Computed values

According to DD-r²SCAN, boron at the carbon position paired with beryllium at the silicon position in 4H-silicon carbide (space group P6_3mc) (ground-state configuration in each charge state) (remark: not checked against measurements) has a (−2/−1) defect level above the top of the valence band of 2.17 eV, a d(E_T − E_V)/dp, -1/-2 level of 0 meV/GPa and a d[E_C − ε(-1/-2)]/dP of 3 meV/GPa.

At the PBEsol level, the band of the antisymmetric N-H stretch of weakly hydrogen-bonded NH2 bonded to Si (one mode per cell) at the reacting site after the step N-H* + Si(nPr)(OMe)3 → N-Si(nPr)(OMe)2* + MeOH on β-Si3N4(0001) surface terminated with 6.0 NH2 and 6.0 NH per nm² (A_cell = 1.5 nm²) (remark: such values missed their lab check in r2SCAN+rVV10; the product may have lower forms) shows a harmonic wavenumber of 3502 cm-1.

At the HSE06 level, gallium at the tin position paired with gallium at the tin position in cassiterite (tin dioxide) (charge -1, spin 1/2, about Cs symmetry, nucleus: Ga with 6 O at 1.92 to 2.17 Å, part of the defect, 2.17 Å from the atom with the most spin) (remark: the isotropic part lacks core polarization) shows a ⁶⁹Ga isotropic hyperfine coupling of -32.1 MHz and an anisotropic part (A∥ − a_iso)/2 of the ⁶⁹Ga hyperfine interaction of -0.24 MHz.

At the HISS + one-dimensional multiphonon theory with HSE06 coupling level, tantalum at the cadmium position in cubic cadmium telluride (total magnetization (μB): 0 for q = +3, 1 for q = +2) (remark: other routes probably dominate; such values missed their lab check badly, and real capture can be far faster) shows a direct NMP hole capture cross section, 300 K, charge state +2 of 2e-23 cm².

At the r2SCAN level, an O atom (bonded to 4 In; 3.27 Å from the defect) at interstitial H (charge -1; as a hydroxyl; nearest metals Ga at 2.6 Å, In at 2.7 Å, In at 2.7 Å, In at 2.8 Å and Ga at 3.0 Å) in amorphous indium-gallium oxide (2:1 In:Ga) (remark: not checked against measurements; a learned potential made the glass; it may ionize in a larger cell; metals trap two of the electrons, and in HSE06 such forms are almost never as stable as charge +1; without the cell's charged background, about 0.2 eV higher per unit of positive charge; with the core hole its sign may differ) shows an O 1s binding energy shift without final-state effects, relative to the O average in the defect-free film of 0.16 eV and an O 1s binding energy shift without final-state effects, relative to the same atom in the absence of the defect of 0.20 eV.

According to r2SCAN, an N dangling bond (backed by three Al) near the interface of Al2O3 on Al0.25Ga0.75N(0001) (1.1 Å into the Al0.25Ga0.75N from interface 2, the N face, (000-1), of Al0.25Ga0.75N against Al2O3, total charge 0, reaction: N-H + H′2 → N-H′ + HH′) (remark: one path at one site in one model; only H's modes are counted; not checked against measurements) has a ZPE(TS) − ZPE(initial state), H isotope of -0.118 eV, a zero-point correction to the forward migration or reaction barrier for ²H of -0.083 eV, a ZPVE correction to the reverse reaction barrier with H of -0.118 eV, a zero-point energy correction to the reverse barrier for deuterium of -0.083 eV, a reaction-energy shift from zero-point motion for ¹H of 0.000 eV and a ZPE correction to the reaction energy (D) of 0.000 eV.

According to r²SCAN+rVV10, one He atom in a-La2O3 (energetically preferred site in one glass model, centered 2.63 Å from the nearest atom of the unperturbed network, closest approach He–O at 2.67 Å) (remark: not checked against measurements; a learned potential made the glass; a structure isn't fully relaxed) has a solution energy (relative to the free gas, negative if bound) of 0.09 eV and a vibrational zero-point contribution to the solution energy E_sol of 0.04 eV.

At the PW6B95-D3(BJ)//ωB97X-D3(BJ) level, the gas-phase oxygen transfer Rh(EtCp) + N2O → RhO(EtCp) + N2 (remark: the same calculation in ωB97M-V missed its lab check on activation energies; spin-contaminated; part of the path wasn't followed, so the barrier may be higher; a far lower saddle may exist) shows a relative enthalpy ΔH of the singlet TS at 298 K (separated reactants as zero) of 9.6 kJ/mol.

According to r²SCAN ΔSCF on r²SCAN+rVV10 geometries, a C atom (in C12H10Co2O6; bonded to 3 H and C; one of 3 alike) of reacted dicobalt hexacarbonyl tert-butylacetylene (rearranged) on bare Al(111) (coverage 0.91 per nm²) (remark: its lab check passed, but had no case like this; other products may be lower; the hole is probably overscreened in this small cell; a charge-transfer final state, so the main line may lie higher) has a C 1s core-level binding energy relative to E_F (calibrated against one experimental peak) of 285.13 eV.

At the DD-PBE0 on HSE06 geometries level, fluorine at the oxygen position paired with lanthanum at the hafnium position in monoclinic hafnium oxide (charge +1, spin 1/2, on the O site with 3 Hf at a mean 2.08 Å, about C1 symmetry, nucleus: Hf with 7 O at 2.02 to 2.46 Å, 2.04 Å from the atom with the most spin) shows a Voronoi spin population of the atom of -0.013 electrons.

At the PBEsol + defect scattering theory level, Co on Ni's site near Ni on Si's site in nickel disilicide (space group Fm-3m) (remark: not checked against measurements; the real crystal may never be dilute in its defects; probably only metastable against splitting into two defects) shows a specific residual resistivity (dilute limit) of 15.9 μΩ cm per at.%.

At the HSE06 on r²SCAN+rVV10 geometries level, zinc blende AlN co-doped with 25% Mg and 25% Sn on the cation sites (stress-free, Al24Mg12Sn12N48 SQS supercell, one configuration) (remark: not checked against measurements) shows an energy relative to the wurtzite phase of 32.7 meV per formula unit.

At the B3LYP-D4/C-PCM with no outer waters level, the aqueous [Ru(C6H4O2)2(OH)(H2O)]²⁻ ion (octahedral, doublet, ligand bound by 4 phenolic O; ligand, in any protonation state: catecholate) shows a shortest bond length from Ru to the ligand's phenolic O of 2.044 Å, a longest bond length from Ru to the ligand's phenolic O of 2.064 Å, a d(Ru–OH) of 1.988 Å and a d(Ru–OH2) of 2.186 Å.

According to HISS, antimony at the zinc position in wurtzite zinc oxide (total magnetization (μB): 1 for q = +2, 0 for q = +1) (remark: one charge is never the lowest (negative U); such values missed their lab check) has an E_em^vert (e⁻ capture, initial q = +2) of 0.56 eV, a Franck-Condon photoionization energy for electron release from charge +1 of 2.56 eV, a vertical photoluminescence energy for hole capture at charge +1 of 0.90 eV and a vertical optical transition energy for hole ionization at q = +2 of 2.91 eV.

According to HSE06, zinc at the gallium position paired with a gallium-site vacancy in wurtzite gallium nitride (space group P6_3mc) (charge -1, spin 3/2, about C1 symmetry, nucleus: Zn with 4 N at 1.97 to 2.04 Å, part of the defect, 1.97 Å from the atom with the most spin) (remark: the isotropic part lacks core polarization) has a ⁶⁷Zn HFC tensor eigenvalue of least magnitude of -5.91 MHz, an intermediate-magnitude principal value of the ⁶⁷Zn hyperfine tensor of -6.18 MHz and a zinc-67 hyperfine interaction along the principal axis of strongest coupling of -8.18 MHz.

According to r²SCAN+rVV10, the band of the symmetric W-C stretch of C bonded to O and W (one mode per cell) at the reacting site before the step W(CO)5* → W(CO)4* + CO* (earlier: W(CO)6 dissociates at its bond to CO) on pristine Ru(0001) (A_cell = 1.0 nm²) (remark: not checked against measurements) has an IR intensity per cell from the dynamic dipole normal to the surface of 5.6 km/mol.

At the r2SCAN level, an O atom (bonded to 2 In and 2 Zn; 3.63 Å from the defect) at interstitial H (charge +1; as a hydroxyl; nearest metals Zn at 2.5 Å, Zn at 2.5 Å, Zn at 2.6 Å, In at 2.7 Å and In at 3.2 Å) in a-InGaZnO (In:Ga:Zn = 2:1:3) (remark: such values missed their lab check; a learned potential made the glass; includes a lasting rearrangement of the glass) shows a ¹⁷O quadrupole coupling constant (C_Q) of -3.15 MHz and an electric-field-gradient (EFG) asymmetry η of 0.88.

At the ωB97M-V//ωB97X-D3(BJ) level, the gas-phase dissociation BMe2(CH2Ph) → BMe2 + CH2Ph (remark: not checked against measurements) shows a BDE(0 K) of 3.97 eV.

According to r²SCAN+rVV10, aniline adsorbed on zinc-blende ZnS(110), with one H2S for each top Zn, a third of them split into SH and H (coverage 0.82 per nm², intact) (remark: not checked against measurements; at best metastable, as a reacted form is lower in r2SCAN+rVV10) has an E_ads (negative for stable adsorption) of -0.62 eV.

At the HSE06 ΔSCF on r²SCAN+rVV10 geometries level, a C atom (in a molecule with no bond to the surface; bonded to 3 H and C; one of 2 alike) of intact adsorbed 3-hexyne on α-cristobalite SiO2(101) with 2.4 OSiMe3 and 2.4 OH per nm² (coverage 0.61 per nm²) (remark: its lab check passed, but had no case like this; one of several forms of this termination; at best metastable, as a reacted form is lower) shows a C 1s core-level binding energy (CLBE, from the surface's pre-adsorption vacuum level, aligned to one measured peak) of 289.51 eV.

According to HISS, an In dangling bond (backed by two P and one O) with Si in place of the In near the interface of Al2O3 on In-terminated InP(001) (depth 0.3 Å in InP from interface 2, between its lower cation-terminated (001) face and Al2O3) (remark: one site in one model; a metastable level in HSE06; a nearby site is lower; a lower state of another sort isn't counted; the same calculation in HSE06 missed its lab check) has a 0/-1 trap level above the InP valence band edge of 1.49 eV.

At the PBEsol ΔSCF on r²SCAN+rVV10 geometries level, a surface Pt atom (bonded to 9 Pt, and to C of the adsorbate; 1.0 Å below the adsorbate-free surface's top heavy atom; one of 2 alike) beside the adsorbed product of the step Pt(MeCp)Me3 → C9H15Pt* + H* (Pt(MeCp)Me3 dissociates at a C-H bond of the ring's methyl) on Pt(111) with a quarter monolayer of O adsorbed at fcc hollows in a (2×2) pattern (surface coverage 0.94 nm⁻²) (remark: its lab check passed, but had no case like this; the program warned about the relaxation's electronic state; the product may have lower forms) shows a Pt 4f7/2 core-level binding energy relative to E_F (calibrated against one experimental peak) of 71.16 eV and a Pt 4f7/2 chemical shift referenced to the substrate's own Pt 4f7/2 line of 0.10 eV.

According to HSE06, an O vacancy near the interface of HfO2/SiO2 on Si(001) (model 2) (0.1 Å into the amorphous SiO2 from interface 3, the second interface of SiO2 with HfO2, at a site bonded to 1 Hf + 1 Si) (remark: one site in one model; shallow levels aren't counted; a nearby site is lower; a lower state of another sort isn't counted; includes a wider rearrangement of the stack) has a stable charge state q for E_F = E_V (Si) of 2 e and an equilibrium defect charge for the Fermi level at E_C of Si of 0.00 e.

At the r²SCAN with HSE06 band edges level, interstitial Pt in zinc-blende ZnSe (space group F-43m) (remark: a lower state may be missing; spin-orbit coupling matters here, and is left out; less sure for a partly filled d or f shell; a charge may not be stable; the host's gap may be too narrow) shows a (+1/+2) defect level above the top of the valence band of 0.23 eV and a (+1/+2) defect level below the bottom of the conduction band of 2.19 eV.

According to rev-vdW-DF2, the reaction Al(C2H5)(Cp)* → Al(Cp)* + C2H5* on Al-terminated Ni2Al3(10-11) (remark: the barrier may be far too high, as the path may not begin at the reactant's lowest pose) has a d_TS(Al-C), breaking bond of 3.54 Å, an imaginary frequency of the transition state (magnitude, rigid slab) of 74 cm-1 and a zero-point energy correction to the forward activation energy of -0.06 eV.

At the optB88-vdW//rev-vdW-DF2 level, the reaction Ni(acac)2* → Ni(acac)* + acac* on Al/Ni-terminated NiAl(110) precovered with 7.3 CH3 per nm² (1.64 nm² cell, acac: acetylacetonate) (remark: the same calculation in rev-vdW-DF2 missed its lab check on clean surfaces' barriers; the layer rearranges into a higher form than its reference, and a lower one may exist; getting through the layer probably has a higher barrier; DFT didn't follow the whole path) shows an activation barrier relative to the adsorbed reactant of 0.30 eV and a transition-state energy referenced to the vapor-phase reactant of -0.83 eV.

According to r2SCAN, H diffusion along the coincidence interface of Mo(110) with TiN(001) (periodic interface cell with 12:10 surface cells, 26.2° between the lattices, TiN strain -1.9% × -4.1%) (remark: this method missed its lab check; an idealized interface) has a segregation energy referenced to the solute's lowest-energy site in bulk Mo (negative values favor segregation) of -0.94 eV.

According to LAK on r²SCAN geometries, a Zn atom (bonded to 4 O; 3.77 Å from the defect) at interstitial H (charge -1; as H on metal; nearest metals Zn at 1.6 Å, Zn at 1.9 Å, Zn at 2.1 Å, Zn at 3.0 Å and Zn at 3.1 Å) in amorphous indium-zinc oxide (1:5 In:Zn) (remark: such values missed their lab check; a learned potential made the glass; usually not the lowest form at this charge) has a ⁶⁷Zn NMR quadrupolar coupling parameter C_Q of 24.2 MHz.

According to PBEsol, randomly placed Rh atoms on Ni sites in NiSi (space group Pnma) (3.1 per 100 lattice sites, or 6% of the Ni sites) has a N(E_F) of 0.27 states/(eV atom).

According to LAK on r²SCAN geometries, BAs (F-43m) with 3.12% of the As atoms replaced by C (1.1×10²¹ cm⁻³) (regularly spaced neutral dopants, constrained to the pristine r2SCAN cell, no SO coupling) (remark: not checked against measurements) has an E_V − E_F (undoped host with the same number of holes in jellium) of 0.385 eV.

At the r2SCAN level, iridium at the aluminum position in YAG garnet (Wyckoff 16a site, 6-fold coordinated by O, mean neighbour distance 1.92 Å) shows a distance between Ir and its nearest neighbor O in the -2 charge state of 2.06 Å, an iridium displacement from the lattice site in the -2 charge state of 0.33 Å, a distance between Ir and its nearest neighbor O in the -4 charge state of 2.01 Å and an iridium displacement from the lattice site in the -4 charge state of 1.19 Å.

According to r²SCAN ΔSCF on r²SCAN+rVV10 geometries, a C atom (bonded to H, 2 C and Pt, and to Zr of the surface) of intact adsorbed Pt(MeCp)Me3 on ZrO2(-111) (monoclinic, hydroxylated, bridging OH at 4.5 nm⁻²) (surface coverage 0.75 nm⁻²) (remark: its lab check passed, but had no case like this) has a C 1s core-level binding energy (CLBE, from the surface's pre-adsorption vacuum level, aligned to one measured peak) of 289.19 eV.